{"compound": "ordered Sn0.75Ge0.25O2", "space_group": "Immm, No. 71", "system": "119Sn Mössbauer effect", "method": "DFT (r2SCAN)", "mean isomer shift against CaSnO3 or SnO2 [mm/s]": 0.04}
{"compound": "La2NiPt4Sn3", "space_group": "P-4m2, No. 115", "system": "119Sn Mössbauer effect", "method": "DFT (r2SCAN)", "mean isomer shift against CaSnO3 or SnO2 [mm/s]": 1.58}
{"compound": "Ca2NiPd3Sn4", "space_group": "P-4m2, No. 115", "system": "119Sn Mössbauer effect", "method": "DFT (r2SCAN)", "mean isomer shift against CaSnO3 or SnO2 [mm/s]": 1.79}
{"compound": "Ti12CuSn3", "space_group": "Pmmm, No. 47", "system": "119Sn Mössbauer effect", "method": "DFT (r2SCAN)", "mean isomer shift against CaSnO3 or SnO2 [mm/s]": 1.52}
{"compound": "La2PdPt3Sn4", "space_group": "P-4m2, No. 115", "system": "119Sn Mössbauer effect", "method": "DFT (r2SCAN)", "mean isomer shift against CaSnO3 or SnO2 [mm/s]": 1.60}
{"compound": "CaMg2Sn2", "space_group": "P4/nmm", "system": "119Sn Mössbauer spectrum", "method": "DFT (r2SCAN)", "mean isomer shift against CaSnO3 or SnO2 [mm/s]": 2.02}
{"compound": "Ag2InSn2", "space_group": "P-1", "system": "119Sn Mössbauer spectrum", "method": "DFT (r2SCAN)", "mean isomer shift against CaSnO3 or SnO2 [mm/s]": 2.51}
{"compound": "BaCaSn3", "space_group": "P42/mmc", "system": "119Sn Mössbauer spectrum", "method": "DFT (r2SCAN)", "mean isomer shift against CaSnO3 or SnO2 [mm/s]": 2.24}